Simulation summary

HISS run on BaPdGe (P213), (001) surface, 13.5 Å film finished: density of states N(E) averaged over approximately E_F ± 0.2 eV = 0.390 states/eV per atom
LDA run on CaMgCu(110) surface (P2₁/c, no. 14), 8.3 Å film finished: density of states N(E) averaged over approximately E_F ± 0.2 eV = 0.581 states/eV per atom
r²SCAN run on VPd₅(010) surface (Cmmm, no. 65), 5.7 Å film finished: density of states N(E) averaged over approximately E_F ± 0.2 eV = 0.950 states/eV per atom, spin polarization ratio near the Fermi energy = 30.02 %, max. atomic spin moment m_s = 1.545 μ_B
HSEsol run on NbCo₃, (0001)-cut slab, about 14 Å thick, with Cu for the outermost Co finished: density of states N(E) averaged over approximately E_F ± 0.2 eV = 0.286 states/eV per atom, spin polarization ratio near the Fermi energy = -17.47 %, max. atomic spin moment m_s = 1.204 μ_B
r²SCAN run on ZrNiAl(101̄0) surface (P6̄2m, no. 189), 17.8 Å film finished: density of states N(E) averaged over approximately E_F ± 0.2 eV = 0.570 states/eV per atom
PBEsol run on Hf₄NiGe(100) surface (I422, no. 97), 12.9 Å film finished: density of states N(E) averaged over approximately E_F ± 0.2 eV = 1.135 states/eV per atom
r2SCAN+rVV10 run on RuNi₄Al₅(100) surface (C2/m, no. 12), 11.8 Å film finished: density of states N(E) averaged over approximately E_F ± 0.2 eV = 0.410 states/eV per atom
mBEEF run on Pt, (10-10) film, about 10 Å thick, with Ir for the outermost Pt (remark: doubtful) finished: density of states N(E) averaged over approximately E_F ± 0.2 eV = 1.288 states/eV per atom
r²SCAN run on Co2PtNi8 (C2/m), (100) surface, 6.1 Å film finished: density of states N(E) averaged over approximately E_F ± 0.2 eV = 1.055 states/eV per atom, spin polarization ratio near the Fermi energy = -68.92 %, max. atomic spin moment m_s = 2.205 μ_B
r²SCAN run on MoPd₅(101̄0) surface (P6̄2m, no. 189), 12.4 Å film finished: density of states N(E) averaged over approximately E_F ± 0.2 eV = 0.952 states/eV per atom
HSE06 run on Cu₂Al₃ (P3̄m1, no. 164) finished: density of states N(E) averaged over approximately E_F ± 0.2 eV = 0.195 states/eV per atom
HSE06 run on Fe2Ni3Cu (P4/mmm) finished: density of states N(E) averaged over approximately E_F ± 0.2 eV = 0.434 states/eV per atom, spin polarization ratio near the Fermi energy = -57.32 %, max. atomic spin moment m_s = 3.228 μ_B
PBEsol run on BaCaZn (P4/nmm) finished: density of states N(E) averaged over approximately E_F ± 0.2 eV = 0.912 states/eV per atom
r²SCAN run on Ti₂TaW₂Mo₄(001) surface (C2/m, no. 12), 13.4 Å film finished: density of states N(E) averaged over approximately E_F ± 0.2 eV = 0.857 states/eV per atom
WC run on MgGa₃(111) surface (Pm3̄m, no. 221), 11.9 Å film finished: density of states N(E) averaged over approximately E_F ± 0.2 eV = 0.370 states/eV per atom
PBEsol run on PuNiC₂(010) surface (Amm2, no. 38), 4.5 Å film finished: density of states N(E) averaged over approximately E_F ± 0.2 eV = 2.014 states/eV per atom, spin polarization ratio near the Fermi energy = 79.06 %, max. atomic spin moment m_s = 4.449 μ_B